Simulation summary

Cs3RbCd2O4 in P21; r²SCAN; calculated density: 5.52 g/cm³; energy relative to competing phases: 6 meV/atom; cohesive energy E_c: 2.86 eV/atom
MnBeSi in P2₁/m; r²SCAN; calculated density: 4.77 g/cm³; energy relative to competing phases: 231 meV/atom; cohesive energy E_c: 3.94 eV/atom
Na₃CoF₆ in P2₁/c; r²SCAN; calculated density: 3.46 g/cm³; cohesive energy E_c: 4.05 eV/atom
ordered Cs₀.₅Li₀.₅Sn in Fd-3m; r²SCAN; calculated density: 4.07 g/cm³; cohesive energy E_c: 2.54 eV/atom
AcSI in P2₁/c; r²SCAN; calculated density: 6.08 g/cm³; energy relative to competing phases: -38 meV/atom; cohesive energy E_c: 4.85 eV/atom
tetragonal Mg₂CoH₅; r²SCAN; calculated density: 2.93 g/cm³; cohesive energy E_c: 2.78 eV/atom [measured: density = 2.882 g/cm³]
PbSn₂BrF₅ in Cm; r²SCAN+rVV10; calculated density: 6.23 g/cm³; energy relative to competing phases: 7 meV/atom; cohesive energy E_c: 4.02 eV/atom
Pt₃Sn in I4/mmm; GGA-PBE; calculated density: 17.40 g/cm³; cohesive energy E_c: 5.28 eV/atom; total density of states (TDOS) at E_F: 0.64 per eV per atom
KFeCrO₄ in Cc; r²SCAN+U; calculated density: 3.09 g/cm³; energy relative to competing phases: 120 meV/atom
NaZnPO₄ in C2; r²SCAN; calculated density: 3.52 g/cm³; energy relative to competing phases: 69 meV/atom; cohesive energy E_c: 4.68 eV/atom
K₂CrTiN₄ in I-4; GGA-PBE; calculated density: 2.92 g/cm³; energy relative to competing phases: 14 meV/atom; cohesive energy E_c: 4.71 eV/atom
MnBO3 in C2/c; r²SCAN+U; calculated density: 4.13 g/cm³; energy relative to competing phases: -2 meV/atom